First-principles data

Q: What does HSE06 give for Mg2Se4Sn in Cmmm?
A: The calculated band gap is 1.1 eV.

Task: estimate the HSE06+D3 result for CsNa2Sb in Pmmn.
Answer: calculated least direct gap 1.29 eV, calculated band gap with spin-orbit coupling 1.17 eV, density 3.62 g/cm³ and energy above competing phases 27 meV/atom